Computed values

GaP, O at an interstitial site (Oᵢ), defect charge of -2 by HSE06 -> O-Ga bond length (4 nearest Ga atoms) 2.05 angstrom, radial force constant k_r between O and each of its 4 nearest Ga neighbours 2.6 eV/Å², O-P bond length (6 nearest P atoms) 2.87 angstrom, radial force constant k_r between O and each of its 6 nearest P neighbours 3.0 eV/Å²
AlH(CH₃)₂(ads) on Al₃Ti(110) with Al termination by rev-vdW-DF2 (remark: some starts fell apart, so it may be short-lived) -> change in zero-point energy upon adsorption 0.05 eV, net charge of the adsorbed species by Bader analysis -1.11 e, adsorbate-induced work function change, one adsorbate per 1.4 nm² -0.07 eV, highest harmonic wavenumber of the adsorbate 3004 cm⁻¹